First-principles data

We ran r²SCAN shifted to the HSE06 gap on BaPr$_{2}$FeS$_{5}$ in I4/mcm (remark: 4f levels left out) and found that its theoretical energy difference ΔE (absorption onset minus band gap) is 0.12 eV, its optical absorption edge at 10 μm⁻¹ (direct transitions only) is 1.78 eV, its coefficient of direct absorption for 589 nm light is 48 per μm and its ideal solar conversion efficiency of a 0.5 micron thick PV cell without phonon-assisted absorption is 25.6 %.